Compound  Case  Functional  Remark  Result
(101)-oriented alpha-cristobalite SiO2 with a silanol number of 4.9 OH/nm2 (all single silanols)  reaction O-SnMe3* + H2O → O-SnMe2(OH)* + CH4 (co-reactant's ligand exchange; following O-H* + SnMe4 → O-SnMe3* + CH4; the grafted Sn is bonded to one O of the surface), periodic cell with a 1.63 nm² cross section  transition-state theory on RPBE//r2SCAN+rVV10  r2SCAN+rVV10 missed its lab check on barriers  log10 of the rate of crossing the barrier in s⁻¹ (from the gas at 1 Torr, per free site, 100 °C) -12.6; log10 of the rate of crossing the barrier in s⁻¹ (from the gas at 1 Torr, per free site, 200 °C) -9.5; log10 of the rate of crossing the barrier in s⁻¹ (from the gas at 1 Torr, per free site, 300 °C) -7.5; log10 of the rate of crossing the barrier in s⁻¹ (from the gas at 1 Torr, per free site, 400 °C) -6.0; log10 of the rate constant of crossing the barrier in s⁻¹ (from the adsorbed state, 100 °C) -4.2; log10 of the rate constant of crossing the barrier in s⁻¹ (from the adsorbed state, 200 °C) -0.6
clean Ge(111)-(2×2) adatom reconstruction  reaction BCl3(g) → BCl2* + Cl* (dissociative adsorption; BCl2 goes to the Ge rest atom and Cl to the Ge adatom) at an adatom and the nearest rest atom (bare Ge and bare Ge), 1.66 nm² slab cell  transition-state theory on rev-vdW-DF2//r2SCAN+rVV10  r2SCAN+rVV10 missed its lab check on barriers  log10 of the rate of crossing the barrier in s⁻¹ (from the gas at 1 Torr, per free site, 300 °C) 4.4; log10 of the rate of crossing the barrier in s⁻¹ (from the gas at 1 Torr, per free site, 400 °C) 4.0; log10 of the rate of crossing the barrier in s⁻¹ (from the gas at 1 Torr, per free site, 500 °C) 3.7; log10 of the rate constant of crossing the barrier in s⁻¹ (from the adsorbed state, 300 °C) 9.0; log10 of the rate constant of crossing the barrier in s⁻¹ (from the adsorbed state, 400 °C) 9.5; log10 of the rate constant of crossing the barrier in s⁻¹ (from the adsorbed state, 500 °C) 10.0